Simulation summary

Crystal, System, Method, Remark, Result
gaseous EtSH, name: ethanethiol, r2SCAN-D4//ωB97X-D3(BJ), -, adiabatic ionization potential 9.00 eV
gaseous MnF4, name: manganese tetrafluoride, ωB97M-V//ωB97X-D3(BJ), not checked against measurements, adiabatic ionization potential 12.20 eV; E(neutral) − E(anion) with both at the neutral equilibrium geometry 3.91 eV; electron affinity E(optimized neutral) − E(optimized anion) 5.22 eV; vertical detachment energy of the anion 6.53 eV
gaseous Al(NH2)3, name: triamidoaluminium, r2SCAN-D4//ωB97X-D3(BJ), not checked against measurements, adiabatic ionization potential 8.56 eV
gaseous Mo(allyl)3, name: tris(allyl)molybdenum, B2GP-PLYP-D3(BJ)//ωB97X-D3(BJ), not checked against measurements; a ground state's spin is unsure, adiabatic ionization potential 6.21 eV